- amorphous InGaZnO4, In atom (with a share of the trapped electrons; neighbours O at 2.14, 2.20, 2.30 and 2.36 Å; nearest metal In at 2.93 Å; 2.85 Å from the defect) at interstitial H (charge -1; as a hydroxyl; nearest metals Ga at 2.5 Å, In at 2.7 Å, In at 2.9 Å, In at 2.9 Å and Zn at 3.0 Å): LAK ΔSCF on r2SCAN geometries (remark: not checked against measurements; a learned potential made the glass; it may ionize in a larger cell; metals trap two of the electrons, and in HSE06 such forms are almost never as stable as charge +1; includes a lasting rearrangement of the glass; without the cell's charged background, about 0.2 eV higher per unit of positive charge) In 3d core-level shift (CLS) from the mean In binding energy in the pristine film -0.70 eV
- C49 titanium disilicide (Cmcm), single-crystalline, (011) top surface, in-plane current with I ⟂ [100], specularity parameter p = 0 at all surfaces: r2SCAN + a Boltzmann size-effect model (remark: not checked against measurements; its bulk resistivity comes from a calculation that missed its lab check) thin-film resistivity at 295 K and 5 nm thickness 83.2 μΩ-cm, thin-film resistivity at 295 K and 10 nm thickness 60.8 μΩ-cm, thin-film resistivity at 295 K and 20 nm thickness 48.1 μΩ-cm
- reaction Ti(N(CH3)2)2* → Ti(CH3NCH2)(N(CH3)2)* + H* on Al-terminated γ-TiAl(110): optB88-vdW//rev-vdW-DF2 (remark: this method puts whole depositions too far uphill) surface reaction energy ΔE, each adsorbate in its own cell -0.26 eV
- wurtzite AlN doped with 16.7% B on the cation sites, (0001) film, +2% biaxial strain, one Al40B8N48 SQS: LDA (remark: not checked against measurements) longitudinal acoustic velocity along c (open circuit) 10.83 km/s
- adsorbed layer of H atoms on Co/Si-terminated CoSi2(110), surface cell area 1.21 nm²: rev-vdW-DF2 work function Φ at 0.8 nm⁻² 5.06 eV, mean net charge per adsorbate from Bader analysis, coverage 0.8 per nm² -0.48 e, work function Φ at 4.9 nm⁻² 4.97 eV, mean net charge per adsorbate from Bader analysis, coverage 4.9 per nm² -0.46 e, work function Φ at 7.4 nm⁻² 4.97 eV, mean net charge per adsorbate from Bader analysis, coverage 7.4 per nm² -0.47 e
- 2Si+1Al-backed N dangling-bond trap near Si3N4 on polar-face Al0.25Ga0.75N, 1.2 Å into the amorphous Si3N4 from interface 1, the metal face, (0001), of Al0.25Ga0.75N against Si3N4, total charge 0, reaction: N-H + H′2 → N-H′ + HH′: r2SCAN (remark: one path at one site in one model; an end point may not be fully relaxed; the path dips below its end; not checked against measurements) final-state energy relative to the isolated neutral passivated site and gas-phase H2 1.23 eV
- H-covered Si(001)-2×1, with one C atom just under the site, reaction SiH4(g) + H* → SiH3* + H2(g) (exchange with a surface group; the molecule's Si atom gives one of its own H atoms to the leaving group, and takes the surface's) at a surface Si atom, 2.36 nm² surface cell: r2SCAN+rVV10 ZPE(TS) − ZPE(adsorbed state) -0.12 eV, difference in zero-point energy between the transition state and the separated reactants -0.08 eV, ZPE correction to the adsorption energy of the unreacted adsorbed state 0.04 eV, zero-point vibrational energy (ZPVE) correction to the reaction energy between separated reactants and separated products -0.10 eV
- a 3-layer stack of BN in Ab Ba Ab stacking, sites lettered from the bottom, anions in capitals: optB86b-vdW (remark: not checked against measurements) lattice constant (fixed at the monolayer value) 2.510 Å, E_b per interface 24.81 meV Å⁻², potential step (top vacuum minus bottom vacuum) 0.0 mV, 2D polarization P_z (+z upward, normal to the layers) 0.000 pC/m
- otherwise hydrogen-terminated Si(001) 2x1 surface with rebonded SB-type steps, reaction GeH4(g) → GeH3* + H* (dissociative adsorption; GeH3 goes to the Ge atom and H to the Si atom) at two neighbouring rebonded atoms at a step's foot (bare Si and bare Ge), 4.73 nm² surface cell: transition-state theory on rev-vdW-DF2//r2SCAN+rVV10 (remark: r2SCAN+rVV10 missed its lab check on barriers) log₁₀ of the first-order rate constant for reaction from the adsorbed state, in s⁻¹, at 400 °C 11.4, log₁₀ of the first-order rate constant for reaction from the adsorbed state, in s⁻¹, at 600 °C 11.5, log₁₀ of the first-order rate constant for reaction from the adsorbed state, in s⁻¹, at 800 °C 11.6, log₁₀ of the first-order rate constant for reaction from the adsorbed state, in s⁻¹, at 1000 °C 11.7
- transition state in the aqueous cleavage of the Si-H bond of Si(GeH3)(SiH3)2-H (a cluster model of SiGe) by HF2⁻, 3 further explicit waters, etchant at 1 mol/L, direct path with no adduct; at this point: Si-F forms, Si-H breaks and H transfer: B3LYP-D4/C-PCM Si–H_LG distance (LG: leaving group) 2.399 Å, unsigned wavenumber of the imaginary mode 937 1/cm, forming Si–F bond distance 1.700 Å, forming bond–leaving group bond angle 173 °
- P at the coincidence interface of Mo(001) with TiN(001), most stable interstitial site, one solute atom per 0.79 nm², matched at 8:9 surface cells, rotated by 45°, TiN strained by -0.7% and -0.7%: r2SCAN (remark: not checked against measurements; an idealized interface, with no sites tried inside the TiN) energy change on moving the solute from a substitutional site in bulk Mo to the segregation site -1.42 eV
- InP (F-43m), under a constant hydrostatic pressure of 4 GPa, in tension along [111], other stresses relaxed, stress and strain counted from the hydrostatic state: r2SCAN bond distance r_In–P (bond with the largest elongation, ε_tensile = 0%) 2.513 Å, bond distance r_In–P (bond with the largest elongation, ε_tensile = 1%) 2.523 Å, bond distance r_In–P (bond with the largest elongation, ε_tensile = 2.5%) 2.538 Å, bond distance r_In–P (bond with the largest elongation, ε_tensile = 5%) 2.567 Å, bond distance r_In–P (bond with the largest elongation, ε_tensile = 7.5%) 2.605 Å, bond distance r_In–P (bond with the largest elongation, ε_tensile = 10%) 2.648 Å
- interstitial O at the Σ3 (111)[1-10] symmetric tilt grain boundary in CsCl-type NiAl, one solute atom per 0.57 nm²: r2SCAN (remark: not checked against measurements) Rice-Wang change in work of separation per solute atom, solute at its most stable site on either fracture surface (negative if embrittling) -1.14 eV, ΔW_sep (solute at its lowest-energy fracture-surface site) -0.32 J m⁻², ΔE_seg,surf vs interstitial site in bulk NiAl, most stable site on either fracture surface, negative if bound -2.55 eV
- gaseous diisopropylzinc (Zn(iPr)2), Zn atom (bonded to 2 C), free molecule: PBEsol ΔSCF on r2SCAN+rVV10 geometries (remark: its lab check passed, but lacked some of these elements; its calibration, in a metal, may not carry over) Zn 2p3/2 binding energy (referenced to the vacuum level, calibrated to one measured line) 1028.18 eV
- α-cristobalite SiO2(101) with 4.9 single Si-OH groups per nm², reaction O-Si(nPr)Cl2* + H2O + H2O → O-Si(nPr)Cl(OH)* + HCl + H2O (co-reactant's ligand exchange; following O-H* + Si(nPr)Cl3 → O-Si(nPr)Cl2* + HCl; the grafted Si is bonded to one O of the surface), 1.63 nm² surface cell: transition-state theory on rev-vdW-DF2//r2SCAN+rVV10 (remark: r2SCAN+rVV10 missed its lab check on barriers; a higher saddle may lie on the way; a lower path may exist) log₁₀ of the first-order rate constant for reaction from the adsorbed state, in s⁻¹, at 100 °C 1.2, log₁₀ of the first-order rate constant for reaction from the adsorbed state, in s⁻¹, at 200 °C 3.8, log₁₀ of the first-order rate constant for reaction from the adsorbed state, in s⁻¹, at 300 °C 5.5, log₁₀ of the first-order rate constant for reaction from the adsorbed state, in s⁻¹, at 400 °C 6.8
- the Σ9 (111)/(-1-15)[1-10] asymmetric tilt grain boundary in fcc Ag: PBEsol + Landauer transport (remark: the same calculation in r2SCAN missed its lab check) resistance-area product 0.131 fΩ m², average electron reflection coefficient, incident from the (111) grain 10.0 %, average electron reflection coefficient, incident from the (-1-15) grain 10.3 %, G/A (Landauer) 0.7758 ×10¹⁵ S/m²